Q: What does r2SCAN meta-GGA give for LiMgAl3P4 (Pmn21)?
A: The net magnetic moment μ is 0.00 μB/atom.

Q: What does r2SCAN+rVV10 give for BeZrTe (Cmcm)?
A: The net magnetic moment μ is 0.00 μB/atom.